Computed values

We ran r2SCAN+U+rVV10 on KCoFe2Cl8 in P1 and found that its saturation magnetic polarisation Js is 0.23 T.